When a tetragonal barium titanate (110)/ScAlN2(010) [wurtzite (10-10)] stack, lattice match 2 is calculated with r2SCAN+rVV10, the separation work is 1.51 J/m², the shortest distance across the interface is 2.23 angstrom and the interface dipole is 0.0138 eV.
We ran r2SCAN+rVV10 on an AlInP2(112) [zincblende (110)]/zirconium diselenide (0001) stack and found that its separation work is 0.249 J/m², its shortest distance across the interface is 3.24 angstrom and its interface dipole is -0.0695 eV.
We ran r2SCAN+rVV10 on a tungsten mononitride (0001)/dinickel silicide (001) stack, lattice match 4 and found that its separation work is 5.37 J/m², its shortest distance across the interface is 2.43 angstrom and its contact potential difference Φ(WN) − Φ(Ni2Si) is 0.709 eV.
We ran r2SCAN+rVV10 on R3m BaTiO3(11-20) on I-42m Ag2ZnSnS4(001) and found that its separation work is 0.497 J/m², its shortest distance across the interface is 2.23 angstrom and its interface dipole is -0.524 eV.
We ran r2SCAN+rVV10 on Fm-3m Ag(100) on R-3m ScAlCO(10-11) (remark: this method failed a lab check: work of separation) and found that its separation work is 1.50 J/m².
When a Th2N2Te(101)/gallium arsenide (110) stack, lattice match 2 is calculated with r2SCAN+rVV10, the separation work is 0.593 J/m², the shortest distance across the interface is 1.91 angstrom and the interface dipole is -1.48 eV.
We ran r2SCAN+rVV10 on a Bi2TeO6(110)/MgAl2Se4(0001) stack and found that its separation work is 0.260 J/m², its shortest distance across the interface is 3.19 angstrom and its interface dipole is 0.0354 eV.
We ran r2SCAN+rVV10 on an arsenic telluride (201)/zinc indium telluride (100) stack and found that its separation work is 0.276 J/m², its shortest distance across the interface is 2.84 angstrom and its interface dipole is -0.444 eV.